Computed values

NaMnSeS (space group No. 59)
functional: r2SCAN
volume: 20 Å³/atom

CdI2-type TiBr2 (space group P-3m1)
functional: HSE06+D3
volume: 25 Å³/atom

CdCr2O7 (space group No. 58), ISPIN = 1
functional: r2SCAN+U
volume: 20 Å³/atom

NbMo6S8 (space group R-3)
functional: r2SCAN
volume: 17 Å³/atom